Simulation summary

Q: What does PBEsol ΔSCF on r²SCAN+rVV10 geometries give for a Cl atom (in Cl3HOTa; bonded to Ta; accepting an H bond from O; one of 2 alike) of the adsorbed product of the step O-TaCl4* + H2O → O-TaCl3(OH)* + HCl (earlier: TaCl5 binds at O-H and loses Cl as HCl) on amorphous InGaZnO4 with 6.9 OH per nm² (coverage 0.86 per nm²) (remark: its lab check passed, but had no case like this; one small patch, and a learned potential made the glass; the surface is metastable, as it has a lower form; the product may have lower forms)?
A: The BE(Cl 2p3/2) relative to E_vac of the surface prior to adsorption (single-line experimental calibration) is 203.55 eV.

Q: What does r²SCAN+rVV10 give for the reaction OH* + Hacac → acac* + H2O (Hacac = acetylacetone (enol)) on a-Al₂O₃ with an OH site density of 7.2 sites/nm² (1.11 nm² cell) (remark: this method missed its lab check on barriers; one patch of a glass that a learned potential made; the slab has a lower form)?
A: The energy barrier with respect to the adsorbed state is 0.59 eV and the transition-state energy relative to the separated reactants is -0.85 eV.

Task: estimate the HISS result for near-interface V_O in a HfO₂/SiO₂/Si(110) heterostructure (3.5 Å into the amorphous HfO2 from interface 2, the first interface of SiO2 with HfO2, at a site bonded to 3 Hf) (remark: one site in one model; one charge is only metastable; the glass itself may hold the carrier; the defect moves or rebonds away from this site; a nearby site is lower; a lower state of another sort isn't counted; the same calculation in HSE06 missed its lab check).
Answer: ε(+1/0) − E_VBM, Si 2.19 eV

Q: What does optB88-vdW//rev-vdW-DF2 give for Ru(cyclo[C(CH₂CH₂)CHCHCHCHCH]) adsorbed on Ru(101̄5) (remark: the same calculation in rev-vdW-DF2 missed its lab check)?
A: The formation energy w.r.t. Ru(s) + CH₄(g) + H₂(g) is 5.30 eV.

Task: estimate the DD-PBE0 on r²SCAN+rVV10 geometries result for rutile-phase TiO₂ containing 2 Al in place of Ti and 1 vacant O site per 16 formula units (lowest arrangement found, (110) film strained 50% of the way to the lattice of IrO2, space group Cm) (remark: not checked against measurements; the rutile cell can't hold a distortion that may lower it; for one orientation of the dopants).
Answer: calculated energy band gap 3.38 eV

Task: estimate the r²SCAN+rVV10 result for Ca/Zr co-substituted wurtzite AlN with cation-site fractions of 8.33% Ca and 8.33% Zr ((0001) film at -1% biaxial strain, one quasi-random Al40Ca4Zr4N48 cell).
Answer: mean basal-plane Born effective charge of Al (⊥ c) 2.57 e, mean Z*zz of Al (z ∥ c) 2.71 e, mean basal-plane Born effective charge of Ca (⊥ c) 2.18 e, mean Z*zz of Ca (z ∥ c) 2.34 e, mean basal-plane Born effective charge of Zr (⊥ c) 3.87 e and mean Z*zz of Zr (z ∥ c) 4.19 e

Q: What does r²SCAN+rVV10 give for the reaction Si-CH3 + H2O → Si-OH + CH4 of one molecule with one Si-CH3 bond in hydrogenated amorphous silicon carbide (SiC:H) with 42% H (modelled as Si40C44H60) (lowest found in a search over such bonds) (remark: this method missed its lab check on reaction energies; the glass is a bond-switching model)?
A: The energy of reaction (referenced to the free gas and pristine glass, with the byproduct desorbed to the gas phase, negative when favorable) is -1.37 eV.

Q: What does r²SCAN-D4/SMD//B3LYP-D4 with no outer waters give for the aqueous conversion of [Au(C2H4NO2)(H2O)] (linear, singlet, ligand bound by 1 amine N) to [Au(C2H5NO2)(OH)] (linear, singlet, ligand bound by 1 amine N, protonated at carboxyl O) (balanced by liquid water; ligand, in any protonation state: glycinate) (remark: not checked against measurements)?
A: The standard-state Gibbs free energy change (25 °C) is -5.9 kJ mol⁻¹.